First-principles data

When thermal ALD of CoSi on Co/Si-terminated CoSi(100) from Co(Me-amd)2, then SiH4, then H2 (doses: 10 Pa for 2 s then 100 Pa for 10 s then 100 Pa for 10 s, with 5 s purges, Me-amd: N,N'-dimethylacetamidinate) is calculated with a mean-field microkinetic model on rev-vdW-DF2 (worse than guessing on published processes) (remark: this model missed its lab check; growth from the precursor alone may be false; the precursor already loosens a ligand as it lands; the model has no sink for the precursor's carbon, so any that stays limits growth; by-products leave only because the model's crowding weakens their binding; unlimited, CVD-like growth from an endless supply of gas, off the film's composition, with solid C favoured), the net Co growth per cycle (300 °C) is 17000 atoms/nm², the net Si growth per cycle (300 °C) is 34000 atoms/nm², the net Co growth per cycle (400 °C) is 72000 atoms/nm² and the net Si growth per cycle (400 °C) is 140000 atoms/nm².
When an AB-type thermal ALD process for CoSi2 (A = Co(acac)2, B = SiH3N(CH3)2) on CoSi2(111) with Si termination (doses: 10 Pa for 2 s then 100 Pa for 10 s, with 5 s purges, acac: acetylacetonate) is calculated with a mean-field microkinetic model on rev-vdW-DF2 (worse than guessing on published processes) (remark: this model missed its lab check; growth from the precursor alone may be false; the model has no sink for the precursor's carbon, so any that stays limits growth; saturation is unsure, as dense layers rebuild the surface; no growth of CoSi2, with solid SiO2 favoured; that may be false, as this functional puts deposition too far uphill), the net Co growth per cycle (100 °C) is 0.00 atoms/nm², the net Si growth per cycle (100 °C) is 0.00 atoms/nm², the net Co growth per cycle (300 °C) is 0.00 atoms/nm², the net Si growth per cycle (300 °C) is 0.00 atoms/nm², the net Co growth per cycle (400 °C) is 0.028 atoms/nm² and the net Si growth per cycle (400 °C) is 0.056 atoms/nm².